Simulation summary

Calculations on RbTlPb2Cl6 in R3 with AM05 yield a formation energy per atom of -1.3 eV per atom.
With DFT (PBEsol), we obtain for BaCoNiAs2 in I-4m2 a formation energy per atom of -0.7 eV per atom.
Calculations on CaCuC2 in Amm2 with r2SCAN meta-GGA yield a formation energy per atom of 0.0 eV per atom.
With PET-OMat-S (machine-learned potential), we obtain for NaLiScMnSe4 in P2/m a formation energy per atom of -1.1 eV per atom.
With r2SCAN meta-GGA, we obtain for PtSiP2 in P-4m2 a formation energy per atom of -0.4 eV per atom.
Calculations on RhPtAl2 in P4/mmm with MACE-MPA-0 (machine-learned potential) yield a formation energy per atom of -1.0 eV per atom.
With r2SCAN meta-GGA, we obtain for Mg3Hf2ZrO9 in Cmmm a formation energy per atom of -2.9 eV per atom.
Calculations on Mg2CdZn2S5 in I-4m2 with HSE06 hybrid DFT yield a formation energy per atom of -1.2 eV per atom.
Calculations on ordered Cs0.5Rb0.5Na0.25Li0.75S in Fmm2 with DFT (PBEsol) yield a formation energy per atom of -1.2 eV per atom.
With MS0, we obtain for ordered MgSe0.2S0.4Te0.4 in Imm2 a formation energy per atom of -1.3 eV per atom.
Calculations on HfPt2In in P4/mmm with r2SCAN meta-GGA yield a formation energy per atom of -0.9 eV per atom.
With r2SCAN meta-GGA, we obtain for Ag4Ge2S4TeSe in Cm a formation energy per atom of -0.3 eV per atom.
With HSE06 hybrid DFT, we obtain for BaPdGeSi2 in I4mm a formation energy per atom of -0.5 eV per atom.
Calculations on CaAg2Se4 in I41/a with DFT (PBEsol) yield a formation energy per atom of -0.5 eV per atom.
Calculations on V3PtB4 in Pmmm with optPBE-vdW yield a formation energy per atom of -0.7 eV per atom.
With SCAN, we obtain for SrZnHgAl2 in Cmcm (remark: doubtful: it includes the strain energy of another functional's geometry) a formation energy per atom of -0.4 eV per atom.
Calculations on Ca2LaAl9 in R-3m with HSE06 hybrid DFT (remark: doubtful: it includes the strain energy of another functional's geometry) yield a formation energy per atom of -0.3 eV per atom.
Calculations on WV2N in C2/m with r2SCAN+SOC yield a formation energy per atom of -0.6 eV per atom.
Calculations on NiAu3 in P63/mmc with WC yield a formation energy per atom of 0.1 eV per atom.
Calculations on ZrSn2Se6 in P-3m1 with r2SCAN-L (remark: doubtful: it includes the strain energy of another functional's geometry) yield a formation energy per atom of -0.8 eV per atom.
Calculations on SrCdSi in P6_3/mmc with SCAN yield a formation energy per atom of -0.4 eV per atom.
With TPSS, we obtain for Li5GaO4 in P2/m a formation energy per atom of -1.9 eV per atom.
Calculations on Cd2GeSiBi4 in I-4 with r2SCAN meta-GGA yield a formation energy per atom of 0.2 eV per atom.
Calculations on AcInSe2 in P2_1/m with DFT (PBEsol) yield a formation energy per atom of -1.4 eV per atom.